Simulation summary

When Ir(MeCp)(chd) adsorbed on Ir(211) precovered with 1.6 (MeCp) per nm² (1.82 nm² cell, chd: 1,3-cyclohexadiene) is calculated with rev-vdW-DF2 (remark: this method missed its lab check on clean surfaces; an adsorbate's ring lies on the surface, and has nearly left its metal; an adsorbed state may be short-lived), the coverage-induced change in adsorption energy from the clean surface (positive if weaker) is 1.76 eV.

When NO adsorbed on Mo(110) precovered with 1.7 C6H6 per nm² (1.75 nm² cell) is calculated with optB88-vdW//rev-vdW-DF2 (remark: the same calculation in rev-vdW-DF2 missed its lab check on clean surfaces; the clean surface's cell may differ in width), the coverage-induced change in adsorption energy from the clean surface (positive if weaker) is -0.14 eV.

We ran rev-vdW-DF2 on Ru(acac)2(CO)2 adsorbed on Ru(10-15) precovered with 5.9 NH per nm² (1.69 nm² cell, acac: acetylacetonate) (remark: this method missed its lab check on clean surfaces; an adsorbed state may be short-lived; the search may have missed a lower arrangement of the layer) and found that its coverage-induced change in adsorption energy from the clean surface (positive if weaker) is 1.38 eV.

We ran r2SCAN+rVV10//rev-vdW-DF2 on Rh(CH2CHCH2)(CO)2 adsorbed on Rh(211) precovered with 11.2 H per nm² (1.07 nm² cell) (remark: the same calculation in rev-vdW-DF2 missed its lab check on clean surfaces; the slab's lower magnetic state isn't used; it binds differently on the clean surface) and found that its coverage-induced change in adsorption energy from the clean surface (positive if weaker) is 0.95 eV.

When Si2H6 adsorbed on Si-terminated TaSi2(10-12) precovered with 15.7 F per nm² (1.53 nm² cell) is calculated with r2SCAN+rVV10//rev-vdW-DF2 (remark: the same calculation in rev-vdW-DF2 missed its lab check on clean surfaces; the surface itself rearranges; the layer rearranges into a lower form than its reference; it may split as it lands; an adsorbate has partly split; the layer has a lower arrangement that the search missed; the search may have missed a lower arrangement of the layer; may include a further rebuilding of the surface; it binds differently on the clean surface), the coverage-induced change in adsorption energy from the clean surface (positive if weaker) is 1.10 eV.

When atomic Cl adsorbed on Si-terminated CoSi2(111) precovered with 1.3 iPr-amd per nm² (1.49 nm² cell, iPr-amd: N,N'-diisopropylacetamidinate) is calculated with r2SCAN+rVV10//rev-vdW-DF2 (remark: the same calculation in rev-vdW-DF2 missed its lab check on clean surfaces; the clean surface's cell may differ in width), the coverage-induced change in adsorption energy from the clean surface (positive if weaker) is -0.07 eV.

When Si₃H₈(ads) on (Co,Si)-terminated CoSi(100) (Si precoverage = 13.7 atoms/nm²) (1.17 nm² of surface per periodic cell) is calculated with RPBE//rev-vdW-DF2 (remark: the same calculation in rev-vdW-DF2 missed its lab check on clean surfaces; an adsorbate has partly split; an adsorbed state may be short-lived; it may split as it lands; it binds differently on the clean surface), the coverage-induced change in adsorption energy from the clean surface (positive if weaker) is 2.40 eV.